Calculated properties

## monoclinic Ag$_{2}$BeSiSe$_{2}$S$_{2}$ (space group Pc), carriers: holes
HSE06 with spin-orbit coupling where it matters, averaged at 300 K, over all directions results
direction-averaged hole mass from HSE06: 0.62 m₀

## monoclinic MgPH (space group P2$_{1}$/m)
HSE06 with spin-orbit coupling where it matters, averaged at 300 K, over all directions results
direction-averaged hole mass from HSE06: 0.84 m₀

## MgBe2Te3 (space group Cmc21), carriers: holes
HSE06 with spin-orbit coupling where it matters, averaged at 300 K, over all directions results
direction-averaged hole mass from HSE06: 0.55 m₀

## triclinic Li$_{11}$CuMo$_{6}$O$_{24}$ (space group P1), carriers: holes
HSE06 with spin-orbit coupling where it matters, averaged at 300 K, over all directions results
remark: or more
direction-averaged hole mass from HSE06: 50.00 m₀

## ZnBe3Se4 (space group P3m1)
HSE06 with spin-orbit coupling where it matters, averaged at 300 K, over all directions results
direction-averaged hole mass from HSE06: 0.58 m₀

## orthorhombic ordered In$_{0.6}$Al$_{0.4}$P (space group Imm2)
HSE06 with spin-orbit coupling where it matters, averaged at 300 K, over all directions results
direction-averaged hole mass from HSE06: 0.42 m₀

## monoclinic PdP$_{2}$ (space group C2/c)
HSE06 with spin-orbit coupling where it matters, averaged at 300 K, over all directions results
direction-averaged hole mass from HSE06: 0.62 m₀

## orthorhombic CdBeTe$_{2}$ (space group Pna2$_{1}$), carriers: holes
HSE06 with spin-orbit coupling where it matters, averaged at 300 K, over all directions results
direction-averaged hole mass from HSE06: 0.48 m₀

## AgGeH2SI3 (space group Cc), carriers: holes
HSE06 with spin-orbit coupling where it matters, averaged at 300 K, over all directions results
direction-averaged hole mass from HSE06: 0.63 m₀

## In2AlP3 (space group Cmc21)
HSE06 with spin-orbit coupling where it matters, averaged at 300 K, over all directions results
direction-averaged hole mass from HSE06: 0.79 m₀

## Mg2ZnP3H3 (space group C2), carriers: holes
HSE06 with spin-orbit coupling where it matters, averaged at 300 K, over all directions results
direction-averaged hole mass from HSE06: 0.64 m₀

## orthorhombic ordered In$_{0.5}$Al$_{0.5}$P (space group Pmc2$_{1}$)
HSE06 with spin-orbit coupling where it matters, averaged at 300 K, over all directions results
direction-averaged hole mass from HSE06: 0.60 m₀

## orthorhombic SmAgS$_{2}$ (space group Pnma)
HSE06 with spin-orbit coupling where it matters, averaged at 300 K, over all directions results
remark: without spin-orbit coupling
direction-averaged hole mass from HSE06: 0.85 m₀

## hexagonal CaMgSbBr (space group P6$_{3}$mc)
HSE06 with spin-orbit coupling where it matters, averaged at 300 K, over all directions results
direction-averaged hole mass from HSE06: 0.42 m₀

## tetragonal CaBePF (space group P4/nmm)
HSE06 with spin-orbit coupling where it matters, averaged at 300 K, over all directions results
direction-averaged hole mass from HSE06: 0.54 m₀

## CuAl3P2Se2 (space group Pmc21), carriers: holes
HSE06 with spin-orbit coupling where it matters, averaged at 300 K, over all directions results
direction-averaged hole mass from HSE06: 0.86 m₀

## tetragonal AgMgBeAlTe$_{4}$ (space group I$\bar{4}$)
HSE06 with spin-orbit coupling where it matters, averaged at 300 K, over all directions results
direction-averaged hole mass from HSE06: 0.59 m₀

## monoclinic ordered CaMg$_{1.5}$Zn$_{0.5}$AsP (space group Pm), carriers: holes
HSE06 with spin-orbit coupling where it matters, averaged at 300 K, over all directions results
direction-averaged hole mass from HSE06: 0.58 m₀

## tetragonal Cu$_{2}$MgGeSe$_{4}$ (space group I$\bar{4}$), carriers: holes
HSE06 with spin-orbit coupling where it matters, averaged at 300 K, over all directions results
direction-averaged hole mass from HSE06: 0.86 m₀

## orthorhombic Li$_{4}$Ba$_{6}$Mg$_{2}$NF$_{17}$ (space group Cmmm), carriers: holes
HSE06 with spin-orbit coupling where it matters, averaged at 300 K, over all directions results
direction-averaged hole mass from HSE06: 0.78 m₀

## tetragonal Ag$_{2}$BeSiTe$_{4}$ (space group I$\bar{4}$), carriers: holes
HSE06 with spin-orbit coupling where it matters, averaged at 300 K, over all directions results
direction-averaged hole mass from HSE06: 0.40 m₀

## cubic RaH$_{2}$ (space group Fm$\bar{3}$m)
HSE06 with spin-orbit coupling where it matters, averaged at 300 K, over all directions results
direction-averaged hole mass from HSE06: 0.56 m₀

## skutterudite Ge$_{3}$Ir$_{2}$S$_{3}$, carriers: holes
HSE06 with spin-orbit coupling where it matters, averaged at 300 K, over all directions results
direction-averaged hole mass from HSE06: 0.24 m₀

## Cd2BeTe3 (space group Cc)
HSE06 with spin-orbit coupling where it matters, averaged at 300 K, over all directions results
direction-averaged hole mass from HSE06: 0.52 m₀